Calculated properties

Q: What does HSE06-D3(BJ)//r2SCAN+rVV10 give for the reaction Al(tfac)* + 2 F* → Al vacancy + AlF2(tfac)(g) (tfac = trifluoroacetylacetonate) at a top Al atom (originally bonded to 5 F) on α-AlF3(01-12) at its fivefold site (1.92 nm² cell) (remark: not checked against measurements)?
A: The E_des of the etch product is 5.41 eV.

Q: What does HSE06-D3(BJ)//r2SCAN+rVV10 give for the reaction CuCl(CO)2* + H* (on O) → Cu vacancy holding 1 H + CuCl(CO)2(g) at a top Cu atom (originally bonded to 1 O) on clean (111) surface of Cu2O (1.24 nm² surface cell) (remark: not checked against measurements; a state may be metastable; its electronic state is in doubt)?
A: The E_des of the etch product is 2.93 eV.

Task: estimate the RPBE//r2SCAN+rVV10 result for the reaction SnBr* + 3 F* → Sn vacancy + SnF3Br(g) at a top Sn atom (originally bonded to 6 F) on SnF4(001) (1.65 nm² surface cell) (remark: not checked against measurements).
Answer: E_des of the etch product 1.24 eV

Task: estimate the ωB97M-V//r2SCAN+rVV10 result for the reaction Zr(CH3COO)4* → Zr vacancy + Zr(CH3COO)4(g) at a top Zr atom (originally bonded to 6 F; already out on the surface, 6.4 Å from its lattice site) on fluorine-terminated m-ZrO2(-111) with a F surface density of 18.0 nm⁻² (with surface reconstruction, 1.33 nm² surface cell) (remark: not checked against measurements; includes a rearrangement of the surface; the surface has many rebuilt forms, and lower ones may exist; the surface is metastable, as it has a lower form).
Answer: E_des of the etch product 4.63 eV